Simulation summary

B3Cr5 (I4/mcm, #140), +1.5% equibiaxial strain in (001), other strain components zero / r2SCAN / mean NN distance: 2.097 Å / d_min(B–first shell): 1.827 Å / distance from boron to the furthest atom in its first coordination sphere: 2.466 Å
Hf3OSi (Cmcm, #63), in the Ti3SiO lattice / r2SCAN / mean NN distance: 2.202 Å / mean bond length between the Hf site and its 2 nearest neighbours: 2.146 Å
Ag3BiInSn (R3, #146) / r2SCAN (remark: doubtful: the cell's symmetry or starting geometry may have kept it from a lower structure) / mean NN distance: 2.976 Å / d_min(In–first shell): 3.239 Å / distance from indium to the furthest atom in its first coordination sphere: 3.600 Å
Co7RuTa4 (P2/m, #10), +2.4% equibiaxial strain in (001), other strain components zero / PBEsol / mean NN distance: 2.501 Å / d_min(Co–first shell): 2.365 Å / distance from cobalt to the furthest atom in its first coordination sphere: 2.926 Å
Ag3CuLiZn4 (Imm2, #44), +1.5% equibiaxial strain in (010), other strain components zero / r2SCAN / mean NN distance: 2.632 Å / d_min(Li–first shell): 2.628 Å / distance from lithium to the furthest atom in its first coordination sphere: 2.855 Å
O6PdSb2Sr (R3, #146), in the SrPdBi2O6 lattice / r2SCAN / mean NN distance: 2.061 Å / mean bond length between the Sb site and its 6 nearest neighbours: 2.379 Å
BiCl6Cr (C2, #5), in the BiCrBr6 lattice / r²SCAN+rVV10 / mean NN distance: 2.424 Å / average distance from the Cl site to its first coordination shell: 2.379 Å
CTi2 (P-3m1, #164), in the CV2 lattice / r2SCAN / mean NN distance: 2.025 Å / mean bond length between the Ti site and its 3 nearest neighbours: 2.025 Å
ZrRuSi (P-62m), +3.6% shear strain between [1-100] and [0001] / r2SCAN / mean NN distance: 2.559 Å / d_min(Zr–first shell): 2.686 Å / distance from zirconium to the furthest atom in its first coordination sphere: 3.101 Å
CdCoRhTi (I-4m2, #119), in the TiRhCoIn lattice / PBEsol / mean NN distance: 2.660 Å / mean bond length between the Cd site and its 8 nearest neighbours: 2.660 Å
rock-salt NbC (Fm-3m), +1.6% biaxial strain in the (110) plane, other dimensions held / r2SCAN / mean NN distance: 2.259 Å / d_min(Nb–first shell): 2.259 Å / distance from niobium to the furthest atom in its first coordination sphere: 2.277 Å
Ag2Au2BaSe8Sn2Sr (P2, #3), +2% equibiaxial strain in (001), other strain components zero / HSE06 / mean NN distance: 2.612 Å / d_min(Se–first shell): 2.454 Å / distance from selenium to the furthest atom in its first coordination sphere: 2.572 Å
Ag3CrTe4 (P-43m, #215), in the CrAg3Se4 lattice / PBEsol / mean NN distance: 2.631 Å / mean bond length between the Te site and its 4 nearest neighbours: 2.631 Å
Ge3Mo5 (I4/mcm, #140), shear strain of +2.25% between the [100] and [001] directions / r2SCAN / mean NN distance: 2.556 Å / d_min(Ge–first shell): 2.479 Å / distance from germanium to the furthest atom in its first coordination sphere: 2.838 Å
A15 AuV3, +1.5% equibiaxial strain in (111), other strain components zero / r2SCAN / mean NN distance: 2.518 Å / d_min(V–first shell): 2.447 Å / distance from vanadium to the furthest atom in its first coordination sphere: 3.026 Å
Ge4IrNiZr2 (Pm, #6), +3% strain along the [001] axis, no transverse cell relaxation / r2SCAN / mean NN distance: 2.529 Å / d_min(Ni–first shell): 2.436 Å / distance from nickel to the furthest atom in its first coordination sphere: 2.483 Å
NaAg2AlCl6 (R3), +2.4% biaxial strain in the (10-10) plane, other dimensions held / r2SCAN / mean NN distance: 2.449 Å / d_min(Ag–first shell): 2.632 Å / distance from silver to the furthest atom in its first coordination sphere: 3.046 Å
CsMgPbRb (Ama2, #40), in the CsKMgPb lattice / r2SCAN / mean NN distance: 3.388 Å / mean bond length between the Rb site and its 15 nearest neighbours: 4.291 Å
CuNi4Pt4 (I4/mmm, #139), +3% equibiaxial strain in (110), other strain components zero / PBEsol / mean NN distance: 2.613 Å / d_min(Cu–first shell): 2.656 Å / distance from copper to the furthest atom in its first coordination sphere: 2.739 Å
NaScSe2 (P3m1, #156), in the CuScSe2 lattice / PBEsol / mean NN distance: 2.476 Å / mean bond length between the Na site and its 4 nearest neighbours: 2.506 Å
O12Tl6W (R-3, #148), in the Bi6WO12 lattice / HSE06 / mean NN distance: 2.051 Å / mean bond length between the Tl site and its 7 nearest neighbours: 2.482 Å
ordered CoSi0.5Ge0.5 (Cm, #8), +1.6% strain along the [001] axis, no transverse cell relaxation / r2SCAN / mean NN distance: 2.347 Å / d_min(Si–first shell): 2.321 Å / distance from silicon to the furthest atom in its first coordination sphere: 2.840 Å
LuNbO4 (I41/a, #88), in the LuBiO4 lattice / HSE06 / mean NN distance: 1.955 Å / mean bond length between the Nb site and its 4 nearest neighbours: 1.872 Å
N4Rb2TiW (I-4, #82), +2% equibiaxial strain in (001), other strain components zero / HSE06 / mean NN distance: 2.210 Å / d_min(W–first shell): 1.856 Å / distance from tungsten to the furthest atom in its first coordination sphere: 1.856 Å